Calculated properties

| Crystal | Symmetry | Functional | Remark | Theoretical absorption onset energy minus bandgap [eV] | Absorption threshold for vertical transitions at α = 10 μm⁻¹ [eV] | Direct optical absorption coefficient α at λ = 589 nm [per μm] | Limiting efficiency of a 0.5-micrometre-thick solar cell based on the direct absorption spectrum [%] |
|---|---|---|---|---|---|---|---|
| C<sub>7</sub>H<sub>9</sub>ClN<sub>4</sub>O<sub>4</sub>S | P-1 | r2SCAN+rVV10 shifted to the HSE06 gap | - | 0.11 | 2.94 | 0.00 | 6.2 |
| Tm<sub>2</sub>H<sub>4</sub>Se | R-3m | r2SCAN shifted to the HSE06 gap | 4f levels left out | 0.37 | 3.08 | 0.00 | 14.6 |
| KLiSiP<sub>2</sub> | C2/m | r2SCAN shifted to the HSE06 gap | - | 0.34 | 2.97 | 1.1 | 19.9 |
| potassium barium lead oxide K<sub>2</sub>BaPb<sub>3</sub>O<sub>8</sub> | R3m | r2SCAN shifted to the HSE06 gap | - | 0.19 | 3.34 | 0.00 | 14.0 |
| GaSiSe | R-3m | r2SCAN+rVV10 shifted to the HSE06 gap | - | 0.20 | 3.20 | 1.5 | 23.0 |
| bismuth aluminum bromide Bi<sub>5</sub>Al<sub>3</sub>Br<sub>12</sub> | R-3c | r2SCAN+rVV10 shifted to the HSE06 gap | - | 0.05 | 2.31 | 0.00 | 17.4 |
| sodium barium arsenide Na<sub>4</sub>Ba<sub>3</sub>As<sub>4</sub> | Immm | r2SCAN+rVV10 shifted to the HSE06 gap | - | 0.30 | 2.54 | 6.1 | 11.2 |
| Sr<sub>2</sub>SnSbAs | P2<sub>1</sub>/m | r2SCAN+rVV10 shifted to the HSE06 gap | - | 0.47 | 2.01 | 16 | 15.9 |
| LiPaPN | P4/nmm | r2SCAN shifted to the HSE06 gap+SOC | - | 0.23 | 1.62 | 34 | 10.8 |
| barium tantalum oxide Ba<sub>2</sub>TaO<sub>5</sub> | Pnma | r2SCAN shifted to the HSE06 gap | - | 0.09 | 2.56 | 0.00 | 15.4 |
| rubidium neptunium plutonium bromide Rb<sub>2</sub>NpPuBr<sub>8</sub> | P-1 | r2SCAN+rVV10 shifted to the HSE06 gap | - | 0.16 | 4.13 | 0.00 | 2.9 |
| Tl<sub>3</sub>CmS<sub>3</sub> | P2<sub>1</sub>/m | r2SCAN+rVV10 shifted to the HSE06 gap | - | 0.66 | 2.68 | 0.085 | 11.9 |